## trigonal ordered InSb0.75As0.25 [P3m1]
PBEsol results
cell volume per atom: 33.0 Å³ per atom

## trigonal Sc3Zn2Ga [P-3m1]
PBEsol results
cell volume per atom: 18.0 Å³ per atom